Calculated properties

[r²SCAN+rVV10] Y3Cu2Ga [P-3m1]: atomic volume = 21.3 Å^3/atom
[r²SCAN] Zr2TcTl [P4/mmm]: atomic volume = 20.3 Å^3/atom
[HSE06] LiZn2AlSe4 [I-42m]: theoretical minimum direct energy gap = 3.10 eV
[r²SCAN] Ag8Mg16Ga7SbTe32 [I-42m], (100) surface plane: surface energy γ = 0.78 J/m²
[r²SCAN+rVV10] La5RhSb2 [Pnma] (remark: the magnetic order is undecided): largest atomic magnetic moment = 0.03 μ_B, saturation magnetic polarisation Js = 0.01 T, magnitude of the spin polarization at the Fermi level = 1 %
[r²SCAN] Tb4ZnSi3 [Imm2], no spin: density = 7.26 g cm⁻³, total density of states (TDOS) at EF = 0.463 per eV per atom
[r²SCAN+rVV10] Sb(BF4)F4 [Cmcm]: single-particle level of the hole polaron measured from the VBM = 5.22 eV, EST (hole) = 2.028 eV
[r²SCAN] Mg15NbSi16O48 [Cm], (111) surface plane (remark: may be polar): surface energy γ = 0.95 J/m²
[G0W0 with spin-orbit coupling] Ba2SnTe3 [P-3m1]: theoretical energy band gap = 2.06 eV
[RPBE] Hf4BN2 [R-3m], (0001) surface, slab: large: Ead of H using RPBE = -1.23 eV
[r²SCAN+rVV10] Sr3Al2N4 [Pnna]: G-modulus = 50 GPa, elastic modulus = 129 GPa
[HSE06] Cd4BeSe5 [I-4]: total magnetic moment per atom = 0.00 Bohr magnetons per atom
[PBEsol against the same mixture relaxed again] HfZr5C4 [C2/m], compare: mixture: PBEsol decomposition energy ΔE_decomp (compound minus competing-phase mixture) = 60 meV per atom
[r²SCAN] Ta3Se4 [P63/m], (13-40) surface: surface energy γ = 0.70 J/m²
[r²SCAN] Sr5Ru19P12 [P-62m] (remark: the magnetic order is undecided): total magnetic moment per atom = 0.02 Bohr magnetons per atom
[r²SCANh] Ba15FeP48 [P1]: density = 3.72 g cm⁻³, ΔE vs. competing phases = 49 meV per atom